Crystal	Case	Functional	Remark	Result
bismuth-doped Si3Ge (P-4m2) with [Bi_Ge] = 1.5×10²¹ cm⁻³ (12.5% of that sublattice)	chemically ordered alloy, periodic neutral impurities, r2SCAN lattice of the undoped host, spin-orbit coupling neglected	r2SCAN	not checked against measurements	band velocity relative to the undoped band's (corrected for the array's band folding, at the Fermi surface) 1.03; spectral weight kept by the unfolded band (at the Fermi surface) 91 %; share of the band on Bi (at the Fermi surface) 9.7 %; share of the band on the replaced atom before doping (at the Fermi surface) 4.4 %
cubic SiC (3C, F-43m) doped with 4.5×10²⁰ cm⁻³ Al (0.926% of the Si sites)	periodically repeated neutral dopants, lattice constants fixed at the undoped r2SCAN values, no SOC	r2SCAN	not checked against measurements	band velocity relative to the undoped band's (corrected for the array's band folding, at the Fermi surface) 0.94; spectral weight kept by the unfolded band (at the Fermi surface) 82 %; share of the band on Al (at the Fermi surface) 1.6 %; share of the band on the replaced atom before doping (at the Fermi surface) 0.3 %
GaAs (F-43m) with Se on 6.25% of the As sites (1.4×10²¹ cm⁻³)	periodic array of neutral dopants, at the undoped r2SCAN lattice, no spin-orbit coupling	r2SCAN	not checked against measurements	band velocity relative to the undoped band's (corrected for the array's band folding, at the Fermi surface) 0.97; spectral weight kept by the unfolded band (at the Fermi surface) 91 %; share of the band on Se (at the Fermi surface) 4.9 %; share of the band on the replaced atom before doping (at the Fermi surface) 2.4 %
InGaZnO4 (R3m) containing 3.1×10²¹ cm⁻³ of La_Zn defects (25% of Zn sites)	host crystal with unmixed Ga and Zn layers at its undoped r2SCAN lattice constants, regularly spaced neutral dopants, without spin-orbit effects	LAK on r2SCAN geometries	not checked against measurements	band velocity relative to the undoped band's (corrected for the array's band folding, at the Fermi surface) 0.97; spectral weight kept by the unfolded band (at the Fermi surface) 84 %; share of the band on La (at the Fermi surface) 5.2 %; share of the band on the replaced atom before doping (at the Fermi surface) 2.0 %
hexagonal GaN (P63mc) in which O substitutes for 1.39% of the N (dopant concentration 6.1×10²⁰ cm⁻³)	periodically repeated neutral dopants, lattice constants fixed at the undoped r2SCAN values, no SOC	LAK on r2SCAN geometries	not checked against measurements	band velocity relative to the undoped band's (corrected for the array's band folding, at the Fermi surface) 0.98; spectral weight kept by the unfolded band (at the Fermi surface) 91 %; share of the band on O (at the Fermi surface) 2.2 %; share of the band on the replaced atom before doping (at the Fermi surface) 0.9 %
Mo-doped SnO2 (P42/mnm, 6.25% of Sn sites substituted, 1.7×10²¹ cm⁻³)	periodically repeated neutral dopants, lattice constants fixed at the undoped r2SCAN values, no SOC	HSE06 on r2SCAN geometries	not checked against measurements	band velocity relative to the undoped band's (corrected for the array's band folding, conduction band, at the level that one electron per dopant would reach) 0.94; spectral weight kept by the unfolded band (conduction band, at the level that one electron per dopant would reach) 90 %; share of the band on Mo (conduction band, at the level that one electron per dopant would reach) 2.4 %; share of the band on the replaced atom before doping (conduction band, at the level that one electron per dopant would reach) 3.3 %
As-doped 4H-SiC (P6₃mc, 1.56% of C sites substituted, 7.6×10²⁰ cm⁻³)	dopants: neutral and periodic, site: hexagonal, neighbors: 4 Si, lattice: undoped r2SCAN, site symmetry: 3m, SOC: off	r2SCAN	not checked against measurements; another form is close in energy, and other methods may prefer it	band velocity relative to the undoped band's (corrected for the array's band folding, at the Fermi surface) 1; spectral weight kept by the unfolded band (at the Fermi surface) 97 %; share of the band on As (at the Fermi surface) 1.9 %; share of the band on the replaced atom before doping (at the Fermi surface) 0.3 %
Al-substituted Si3Ge (P-4m2, 3.12% of Ge atoms replaced, dopant density 3.8×10²⁰ cm⁻³)	chemically ordered alloy, periodic neutral impurities, r2SCAN lattice of the undoped host, spin-orbit coupling neglected	TASK on r2SCAN geometries	not checked against measurements	band velocity relative to the undoped band's (corrected for the array's band folding, at the Fermi surface) 0.97; spectral weight kept by the unfolded band (at the Fermi surface) 92 %; share of the band on Al (at the Fermi surface) 2.1 %; share of the band on the replaced atom before doping (at the Fermi surface) 1.1 %
C2/m β-Ga2O3 with 2.5% Sn substitution on the Ga sublattice (9.5×10²⁰ dopants/cm³)	r2SCAN cell dimensions of the dopant-free crystal, periodic neutral dopants on 6-coordinate sites with O ligands, spin-orbit effects excluded	LAK on r2SCAN geometries	not checked against measurements	band velocity relative to the undoped band's (corrected for the array's band folding, at the Fermi surface) 1; spectral weight kept by the unfolded band (at the Fermi surface) 97 %; share of the band on Sn (at the Fermi surface) 4.2 %; share of the band on the replaced atom before doping (at the Fermi surface) 1.3 %
hexagonal ZnO (P63mc) with I substituting for 2.78% of the O atoms (1.2×10²¹ cm⁻³)	periodically repeated neutral dopants, lattice constants fixed at the undoped r2SCAN values, no SOC	r2SCAN	not checked against measurements	band velocity relative to the undoped band's (corrected for the array's band folding, at the Fermi surface) 1.01; spectral weight kept by the unfolded band (at the Fermi surface) 93 %; share of the band on I (at the Fermi surface) 1.6 %; share of the band on the replaced atom before doping (at the Fermi surface) 1.6 %
3C-SiC (F-43m) with B on 3.12% of the Si sites (1.5×10²¹ cm⁻³)	periodic array of neutral dopants, at the undoped r2SCAN lattice, no spin-orbit coupling	TASK on r2SCAN geometries	not checked against measurements	band velocity relative to the undoped band's (corrected for the array's band folding, at the Fermi surface) 1; spectral weight kept by the unfolded band (at the Fermi surface) 95 %; share of the band on B (at the Fermi surface) 1.6 %; share of the band on the replaced atom before doping (at the Fermi surface) 0.8 %
InGaZnO4 (R3m) containing 3.1×10²¹ cm⁻³ of Ce_In defects (25% of In sites)	host crystal with unmixed Ga and Zn layers at its undoped r2SCAN lattice constants, regularly spaced neutral dopants, without spin-orbit effects	LAK on r2SCAN geometries	not checked against measurements; dopant states pin the Fermi level, so the carrier count is an estimate	band velocity relative to the undoped band's (corrected for the array's band folding, conduction band, at the level that 0.5 electrons per dopant would reach) 1.01; spectral weight kept by the unfolded band (conduction band, at the level that 0.5 electrons per dopant would reach) 89 %; share of the band on Ce (conduction band, at the level that 0.5 electrons per dopant would reach) 2.3 %; share of the band on the replaced atom before doping (conduction band, at the level that 0.5 electrons per dopant would reach) 6.1 %
cubic SiC (3C, F-43m) with 6.25% of the carbon atoms replaced by phosphorus (3.0×10²¹ cm⁻³)	periodically repeated neutral dopants, lattice constants fixed at the undoped r2SCAN values, no SOC	HSE06 on r2SCAN geometries	not checked against measurements	band velocity relative to the undoped band's (corrected for the array's band folding, at the Fermi surface) 1.04; spectral weight kept by the unfolded band (at the Fermi surface) 89 %; share of the band on P (at the Fermi surface) 5.4 %; share of the band on the replaced atom before doping (at the Fermi surface) 1.5 %
β-Ga2O3:Zr (C2/m) with [Zr] = 1.6×10²¹ cm⁻³ (4.17% of the Ga sites)	ordered neutral dopants, site CN = 6 (O neighbors), undoped-host lattice (r2SCAN), site sym. m, w/o SOC	TASK on r2SCAN geometries	not checked against measurements	band velocity relative to the undoped band's (corrected for the array's band folding, at the Fermi surface) 0.98; spectral weight kept by the unfolded band (at the Fermi surface) 95 %; share of the band on Zr (at the Fermi surface) 1.4 %; share of the band on the replaced atom before doping (at the Fermi surface) 2.1 %
3C-SiC (F-43m) with Te on 0.926% of the Si sites (4.5×10²⁰ cm⁻³)	periodic array of neutral dopants, at the undoped r2SCAN lattice, no spin-orbit coupling	r2SCAN	not checked against measurements	band velocity relative to the undoped band's (corrected for the array's band folding, at the Fermi surface) 0.97; spectral weight kept by the unfolded band (at the Fermi surface) 85 %; share of the band on Te (at the Fermi surface) 9.3 %; share of the band on the replaced atom before doping (at the Fermi surface) 0.6 %
cubic SiC (3C, F-43m) with 6.25% of the carbon atoms replaced by indium (3.0×10²¹ cm⁻³)	periodically repeated neutral dopants, lattice constants fixed at the undoped r2SCAN values, no SOC	LAK on r2SCAN geometries	not checked against measurements	band velocity relative to the undoped band's (corrected for the array's band folding, valence band, at the level that one hole per dopant would reach) 0.99; spectral weight kept by the unfolded band (valence band, at the level that one hole per dopant would reach) 56 %; share of the band on In (valence band, at the level that one hole per dopant would reach) 0.7 %; share of the band on the replaced atom before doping (valence band, at the level that one hole per dopant would reach) 4.5 %
4H-SiC (P63mc) with Ge on 1.56% of the C sites (7.6×10²⁰ cm⁻³)	periodic array of neutral dopants, site beside 4 Si (quasi-cubic), at the undoped r2SCAN lattice, site symmetry 3m, no spin-orbit coupling	r2SCAN	not checked against measurements; another form is close in energy, and other methods may prefer it	band velocity relative to the undoped band's (corrected for the array's band folding, conduction band, at the level that one electron per dopant would reach) 0.97; spectral weight kept by the unfolded band (conduction band, at the level that one electron per dopant would reach) 94 %; share of the band on Ge (conduction band, at the level that one electron per dopant would reach) 1.6 %; share of the band on the replaced atom before doping (conduction band, at the level that one electron per dopant would reach) 0.7 %
β-Ga2O3 (C2/m) with Al on 8.33% of the Ga sites (3.2×10²¹ cm⁻³)	periodic array of neutral dopants, site beside 6 O, at the undoped r2SCAN lattice, site symmetry m, no spin-orbit coupling	r2SCAN	not checked against measurements; another form is close in energy, and other methods may prefer it	band velocity relative to the undoped band's (corrected for the array's band folding, conduction band, at the level that one electron per dopant would reach) 0.98; spectral weight kept by the unfolded band (conduction band, at the level that one electron per dopant would reach) 98 %; share of the band on Al (conduction band, at the level that one electron per dopant would reach) 1.0 %; share of the band on the replaced atom before doping (conduction band, at the level that one electron per dopant would reach) 4.0 %
bulk InP (F-43m) in which 1.56% of the indium sites are occupied by cadmium (impurity density 3.1×10²⁰ cm⁻³)	non-SOC calculation, ordered array of charge-neutral dopants, undoped r2SCAN+rVV10 cell parameters	TASK on r2SCAN geometries	not checked against measurements	band velocity relative to the undoped band's (corrected for the array's band folding, at the Fermi surface) 0.96; spectral weight kept by the unfolded band (at the Fermi surface) 91 %; share of the band on Cd (at the Fermi surface) 2.1 %; share of the band on the replaced atom before doping (at the Fermi surface) 0.4 %
Si-doped GaAs (F-43m, 6.25% of As sites substituted, 1.4×10²¹ cm⁻³)	periodically repeated neutral dopants, lattice constants fixed at the undoped r2SCAN values, no SOC	TASK on r2SCAN geometries	not checked against measurements	band velocity relative to the undoped band's (corrected for the array's band folding, at the Fermi surface) 1.02; spectral weight kept by the unfolded band (at the Fermi surface) 83 %; share of the band on Si (at the Fermi surface) 7.9 %; share of the band on the replaced atom before doping (at the Fermi surface) 4.5 %
Ia-3 In2O3 with 9.5×10²⁰ Sc atoms/cm³ occupying 3.12% of the In positions	periodically repeated neutral dopants, site with 6 O neighbors and point symmetry 2, r2SCAN lattice constants of the pristine host, no SOC	HSE06 on r2SCAN geometries	not checked against measurements; another form is close in energy, and other methods may prefer it	band velocity relative to the undoped band's (corrected for the array's band folding, conduction band, at the level that one electron per dopant would reach) 0.98; spectral weight kept by the unfolded band (conduction band, at the level that one electron per dopant would reach) 98 %; share of the band on Sc (conduction band, at the level that one electron per dopant would reach) 0.4 %; share of the band on the replaced atom before doping (conduction band, at the level that one electron per dopant would reach) 1.6 %
ZnO (P63mc) with Be on 2.78% of the Zn sites (1.2×10²¹ cm⁻³)	periodic array of neutral dopants, at the undoped r2SCAN lattice, no spin-orbit coupling	HSE06 on r2SCAN geometries	not checked against measurements	band velocity relative to the undoped band's (corrected for the array's band folding, conduction band, at the level that one electron per dopant would reach) 0.99; spectral weight kept by the unfolded band (conduction band, at the level that one electron per dopant would reach) 98 %; share of the band on Be (conduction band, at the level that one electron per dopant would reach) 0.5 %; share of the band on the replaced atom before doping (conduction band, at the level that one electron per dopant would reach) 1.3 %
1.85 at.% As-substituted Si (Fd-3m, impurity density 9.2×10²⁰ cm⁻³)	periodically repeated neutral dopants, lattice constants fixed at the undoped r2SCAN values, no SOC	HSE06 on r2SCAN geometries	not checked against measurements	band velocity relative to the undoped band's (corrected for the array's band folding, at the Fermi surface) 0.99; spectral weight kept by the unfolded band (at the Fermi surface) 96 %; share of the band on As (at the Fermi surface) 4.7 %; share of the band on the replaced atom before doping (at the Fermi surface) 1.9 %
InGaZnO4 (R3m) containing 3.1×10²¹ cm⁻³ of W_Zn defects (25% of Zn sites)	non-SOC calculation, crystal with distinct Ga and Zn layers, ordered array of charge-neutral dopants, local symmetry Cs, undoped lattice constants from r2SCAN	HSE06 on r2SCAN geometries	not checked against measurements; another form is close in energy, and other methods may prefer it	band velocity relative to the undoped band's (corrected for the array's band folding, at the Fermi surface) 0.92; spectral weight kept by the unfolded band (at the Fermi surface) 84 %; share of the band on W (at the Fermi surface) 8.7 %; share of the band on the replaced atom before doping (at the Fermi surface) 2.0 %
bulk SiGe (F-43m) in which 1.56% of the germanium sites are occupied by carbon (impurity density 3.7×10²⁰ cm⁻³)	chemically ordered alloy, periodic neutral impurities, r2SCAN lattice of the undoped host, spin-orbit coupling neglected	TASK on r2SCAN geometries	not checked against measurements	band velocity relative to the undoped band's (corrected for the array's band folding, conduction band, at the level that one electron per dopant would reach) 0.95; spectral weight kept by the unfolded band (conduction band, at the level that one electron per dopant would reach) 81 %; share of the band on C (conduction band, at the level that one electron per dopant would reach) 2.7 %; share of the band on the replaced atom before doping (conduction band, at the level that one electron per dopant would reach) 0.8 %
4H-SiC (P63mc) with P on 2.08% of the Si sites (1.0×10²¹ cm⁻³)	periodic array of neutral dopants, site beside 4 C (quasi-cubic), at the undoped r2SCAN lattice, site symmetry 3m, no spin-orbit coupling	HSE06 on r2SCAN geometries	not checked against measurements; another form is close in energy, and other methods may prefer it	band velocity relative to the undoped band's (corrected for the array's band folding, at the Fermi surface) 0.98; spectral weight kept by the unfolded band (at the Fermi surface) 98 %; share of the band on P (at the Fermi surface) 3.7 %; share of the band on the replaced atom before doping (at the Fermi surface) 1.3 %
bulk InAs (F-43m) in which 3.12% of the arsenic sites are occupied by tellurium (impurity density 5.6×10²⁰ cm⁻³)	non-SOC calculation, ordered array of charge-neutral dopants, undoped r2SCAN+rVV10 cell parameters	HSE06 on r2SCAN geometries	not checked against measurements	band velocity relative to the undoped band's (corrected for the array's band folding, at the Fermi surface) 1; spectral weight kept by the unfolded band (at the Fermi surface) 99 %; share of the band on Te (at the Fermi surface) 1.7 %; share of the band on the replaced atom before doping (at the Fermi surface) 1.2 %
SiGe (F-43m) with Sn on 3.12% of the Si sites (7.3×10²⁰ cm⁻³)	ordered alloy, periodic array of neutral dopants, at the undoped r2SCAN lattice, no spin-orbit coupling	TASK on r2SCAN geometries	not checked against measurements	band velocity relative to the undoped band's (corrected for the array's band folding, conduction band, at the level that one electron per dopant would reach) 1; spectral weight kept by the unfolded band (conduction band, at the level that one electron per dopant would reach) 96 %; share of the band on Sn (conduction band, at the level that one electron per dopant would reach) 1.6 %; share of the band on the replaced atom before doping (conduction band, at the level that one electron per dopant would reach) 1.5 %
Si3Ge (P-4m2) with Sb on 3.12% of the Ge sites (3.8×10²⁰ cm⁻³)	ordered alloy, periodic array of neutral dopants, at the undoped r2SCAN lattice, no spin-orbit coupling	r2SCAN	not checked against measurements	band velocity relative to the undoped band's (corrected for the array's band folding, at the Fermi surface) 1.01; spectral weight kept by the unfolded band (at the Fermi surface) 97 %; share of the band on Sb (at the Fermi surface) 4.1 %; share of the band on the replaced atom before doping (at the Fermi surface) 1.3 %
Nb-doped 2H-MoSe2 (P63/mmc) with 3.12% of Mo sites substituted (5.0×10²⁰ cm⁻³)	bulk layered host at its undoped r2SCAN+rVV10 lattice constants, regularly spaced neutral dopants, without spin-orbit effects	TASK on r2SCAN+rVV10 geometries	not checked against measurements	band velocity relative to the undoped band's (corrected for the array's band folding, at the Fermi surface) 0.96; spectral weight kept by the unfolded band (at the Fermi surface) 78 %; share of the band on Nb (at the Fermi surface) 6.0 %; share of the band on the replaced atom before doping (at the Fermi surface) 2.2 %
hexagonal GaN (P63mc) with Te substituting for 2.78% of the N atoms (1.2×10²¹ cm⁻³)	periodically repeated neutral dopants, lattice constants fixed at the undoped r2SCAN values, no SOC	HSE06 on r2SCAN geometries	not checked against measurements	band velocity relative to the undoped band's (corrected for the array's band folding, at the Fermi surface) 0.99; spectral weight kept by the unfolded band (at the Fermi surface) 85 %; share of the band on Te (at the Fermi surface) 0.6 %; share of the band on the replaced atom before doping (at the Fermi surface) 1.8 %
Hf-doped SnO2 (P42/mnm, 4.17% of Sn sites substituted, 1.1×10²¹ cm⁻³)	periodically repeated neutral dopants, lattice constants fixed at the undoped r2SCAN values, no SOC	r2SCAN	not checked against measurements	band velocity relative to the undoped band's (corrected for the array's band folding, conduction band, at the level that one electron per dopant would reach) 0.96; spectral weight kept by the unfolded band (conduction band, at the level that one electron per dopant would reach) 97 %; share of the band on Hf (conduction band, at the level that one electron per dopant would reach) 0.5 %; share of the band on the replaced atom before doping (conduction band, at the level that one electron per dopant would reach) 2.2 %